DFT results

Within r²SCAN, FeCoNi₂B₄ (space group Pm, #6) ([100] axis strained uniaxially by -1.5%) is found to have a density of states within about 0.2 eV of the Fermi level of 0.382 states/eV per atom, an energy relative to the unstrained cell of 2.173 meV/atom and a uniaxial stress, positive in tension of -6.094 GPa. Within HSE, Ba₂CaNbS₆ (space group C2/m, #12) (P = 2 GPa) is found to have a density of states within about 0.2 eV of the Fermi level of 0.315 states/eV per atom. Zr₃Co₂Cu (space group P4/mmm, #123) (+1% isotropic strain within the (001) plane) was studied in GGA-PBEsol, where its density of states within about 0.2 eV of the Fermi level equals 0.905 states/eV per atom, its energy relative to the unstrained cell equals 1.364 meV/atom and its mean in-plane stress, positive in tension equals 1.925 GPa. Within GGA-PBEsol, TaTi₂C₂ (space group P6₃/mmc, #194) is found to have a density of states within about 0.2 eV of the Fermi level of 0.633 states/eV per atom. Zr3AlN (space group Cmcm) was studied in r2SCAN-L, where its density of states within about 0.2 eV of the Fermi level equals 0.572 states/eV per atom. Within PBEsol+SOC, CuCo₃Al₂ (space group P4/mmm, #123) is found to have a density of states within about 0.2 eV of the Fermi level of 0.921 states/eV per atom, a largest spin moment on one atom of 0.546 μB and a largest orbital moment on one atom, in size of 0.027 μB. Cr₄Zn₂CO (space group P3̄m1, #164) was studied in HSE (remark: not the ground state; doubtful), where its density of states within about 0.2 eV of the Fermi level equals 0.418 states/eV per atom. Within mBEEF, NiMgAs (space group F4̄3m, #216) (in the unit cell of NiZnAs) is found to have a density of states within about 0.2 eV of the Fermi level of 0.466 states/eV per atom, a mean Fermi velocity of 6.428 10⁵ m/s and a largest spin moment on one atom of 0.000 μB. Within r²SCAN, Mg₇Zn (space group P6̄m2, #187) ([11̄00] axis strained uniaxially by -0.5%) (remark: doubtful) is found to have a density of states within about 0.2 eV of the Fermi level of 0.285 states/eV per atom. CoPt₃ (space group Pm3̄m, #221) was studied in vdW-DF-cx, where its density of states within about 0.2 eV of the Fermi level equals 1.440 states/eV per atom, its mean Fermi velocity equals 3.219 10⁵ m/s, its spin polarisation near the Fermi level equals -41.12 % and its largest spin moment on one atom equals 1.886 μB. When it is measured, the ordered moment is 1.64 μB (L1_2 ordered, for Co, bulk, chemically ordered, polarized neutron scattering). Ge3Se4 (space group C2/m) (-1.6% biaxial strain in the (010) plane) was studied in r²SCAN, where its density of states within about 0.2 eV of the Fermi level equals 0.344 states/eV per atom, its energy relative to the unstrained cell equals 3.785 meV/atom and its mean in-plane stress, positive in tension equals -1.558 GPa. Within GGA-PBEsol, CoNi3GeSi3 (space group R3) (+1.5% biaxial strain in the (0001) plane) is found to have a density of states within about 0.2 eV of the Fermi level of 0.366 states/eV per atom, an energy relative to the unstrained cell of 4.534 meV/atom and a mean in-plane stress, positive in tension of 4.253 GPa. TiCoCuNi (space group F4̄3m, #216) (in the unit cell of TiCoCuAl) was studied in r²SCAN (remark: doubtful), where its density of states within about 0.2 eV of the Fermi level equals 0.812 states/eV per atom, its mean Fermi velocity equals 3.408 10⁵ m/s, its spin polarisation near the Fermi level equals -8.16 %, its elastic constant C11 equals 135.5 GPa, its elastic constant C12 equals 145.4 GPa and its elastic constant C44 equals 106.4 GPa. Hf₃Te₂ (space group I4/mmm, #139) ([100] axis strained uniaxially by +0.75%) was studied in DFT-LDA, where its density of states within about 0.2 eV of the Fermi level equals 0.486 states/eV per atom. Within GGA-PBEsol, Ti2Ag (space group Cmmm) is found to have a density of states within about 0.2 eV of the Fermi level of 1.649 states/eV per atom, a spin polarisation near the Fermi level of 8.05 %, a shear modulus (Hill average) of 28.79 GPa, a Young's modulus (Hill average) of 80.10 GPa, a largest spin moment on one atom of 0.416 μB and a Poisson's ratio (Hill average) of 0.391. Within GGA-PBEsol, Ti₃MoCN (space group Amm2, #38) is found to have a density of states within about 0.2 eV of the Fermi level of 0.524 states/eV per atom. Within rev-vdW-DF2, ZrTi₂Se₆ (space group C2/m, #12) (-2% isotropic strain within the (001) plane) is found to have a density of states within about 0.2 eV of the Fermi level of 0.242 states/eV per atom, an energy relative to the unstrained cell of 3.640 meV/atom and a mean in-plane stress, positive in tension of -1.135 GPa. NaGaHfTe₄ (space group Cm, #8) was studied in DFT-LDA, where its density of states within about 0.2 eV of the Fermi level equals 0.153 states/eV per atom. Mn₃Co₃Ni₄ (space group P3m1, #156) was studied in GGA-PBEsol, where its density of states within about 0.2 eV of the Fermi level equals 1.345 states/eV per atom, its spin polarisation near the Fermi level equals -19.32 % and its largest spin moment on one atom equals 1.646 μB. Sc4PtNi2Al (space group R-3m) was studied in HSE12s, where its density of states within about 0.2 eV of the Fermi level equals 0.500 states/eV per atom. Within vdW-DF-C09, BaLi₂Ga (space group R3̄m, #166) is found to have a density of states within about 0.2 eV of the Fermi level of 0.754 states/eV per atom, a mean Fermi velocity of 3.832 10⁵ m/s, a shear modulus (Hill average) of 9.94 GPa, a Young's modulus (Hill average) of 25.96 GPa, an elastic constant C11 of 49.39 GPa and an elastic constant C12 of 15.54 GPa. PbSiC3 (space group R3m) (on the lattice of GeSiC3) was studied in DFT-LDA, where its density of states within about 0.2 eV of the Fermi level equals 0.160 states/eV per atom. Within rev-vdW-DF2, Mo₂PtS₆ (space group P3̄m1, #164) is found to have a density of states within about 0.2 eV of the Fermi level of 0.290 states/eV per atom. Within r2SCAN+SOC, Nb2VC (space group P63/mmc) is found to have a density of states within about 0.2 eV of the Fermi level of 0.593 states/eV per atom, a largest spin moment on one atom of 1.821 μB and a largest orbital moment on one atom, in size of 0.040 μB. PtMoTe₄ (space group C2/m, #12) was studied in SCAN, where its density of states within about 0.2 eV of the Fermi level equals 0.431 states/eV per atom. CeTeF (space group P4/nmm, #129) was studied in GGA-PBEsol, where its density of states within about 0.2 eV of the Fermi level equals 2.780 states/eV per atom, its spin polarisation near the Fermi level equals 97.93 % and its largest spin moment on one atom equals 0.947 μB. V₂Fe (space group I4/mmm, #139) (in the unit cell of V₂Ru) was studied in DFT-LDA, where its density of states within about 0.2 eV of the Fermi level equals 1.111 states/eV per atom, its mean Fermi velocity equals 2.678 10⁵ m/s, its spin polarisation near the Fermi level equals 24.25 % and its largest spin moment on one atom equals 0.397 μB. AlAsS2 (space group P2/c) (at 3 GPa) was studied in HSE, where its density of states within about 0.2 eV of the Fermi level equals 0.114 states/eV per atom. 1T-palladium diselenide (space group P3̄m1, #164) (+2% uniaxial deformation along [11̄00], cell otherwise fixed) was studied in DFT-LDA, where its density of states within about 0.2 eV of the Fermi level equals 0.400 states/eV per atom, its mean Fermi velocity equals 5.739 10⁵ m/s, its energy relative to the unstrained cell equals 3.501 meV/atom and its uniaxial stress, positive in tension equals 3.034 GPa. Within SCAN, MnPdNiGa (space group I4̄m2, #119) (+1% isotropic strain within the (001) plane) is found to have a density of states within about 0.2 eV of the Fermi level of 0.376 states/eV per atom, a mean Fermi velocity of 6.295 10⁵ m/s, a spin polarisation near the Fermi level of 3.19 % and a largest spin moment on one atom of 3.825 μB. HfAgZn2 (space group Fm-3m) was studied in N12, where its density of states within about 0.2 eV of the Fermi level equals 0.476 states/eV per atom, its mean Fermi velocity equals 5.133 10⁵ m/s, its shear modulus (Hill average) equals 41.85 GPa, its Young's modulus (Hill average) equals 111.6 GPa, its elastic constant C11 equals 148.3 GPa and its elastic constant C12 equals 93.76 GPa. InSbSe₂Te (space group P3m1, #156) was studied in DFT-LDA, where its density of states within about 0.2 eV of the Fermi level equals 0.065 states/eV per atom.